With PET-OMat-S (machine-learned potential), we obtain for HfZrCrN3 (I4mm, No. 107) an arithmetic mean of the Voigt and Reuss shear moduli of 128.2 GPa, an aggregate Young's modulus Y (VRH) of 324.8 GPa, an elastic constant C11 of 421.5 GPa, an elastic constant C12 of 152.1 GPa, an elastic constant C13 of 135.2 GPa and an elastic constant C33 of 399.9 GPa. In the lab, WSi2 (I4/mmm) shows a work function of 4.7 eV (approximate mid-value of reported values). With GGA-PBE, we obtain for the (110) surface of tetragonal WSi2 (I4/mmm) (6.9 Å film) a WF of 4.33 eV. With GGA-PBEsol, we obtain for a neutral Sn antisite on the Si site (Sn_Si) (site 4 of 4) in SnSi4C5 (R3m, No. 160) (40-atom cell, from the pure elements) an E_f of 2.53 eV. Calculations on a 2D sheet of Bi2Te2Se (R-3m, No. 166) (2 layers) with SevenNet-0+D3(BJ) (machine-learned potential) yield an energy of cleavage of 0.39 J/m². Calculations on the (010) facet of InGaAlP3 (Cm, No. 8) (4.0 Å film) with LAK yield an ionisation energy of 6.02 eV. With GGA-PBE, we obtain for GaIn2H9 (P-3m1, No. 164) an electronic DOS in a window of about ±0.4 eV centered on the Fermi energy of 0.112 states/eV per atom. With GGA-PBE, we obtain for Hg on the Li site (Hg_Li) in NaLiNb2O6 (R3, No. 146) (1 in 4) (remark: doubtful) a substitution energy of 4.93 eV. With GGA-PBE, we obtain for the (100) facet of Ba2PdO3 (Immm, No. 71) (5.8 Å film) a specific surface energy of 1.14 J/m².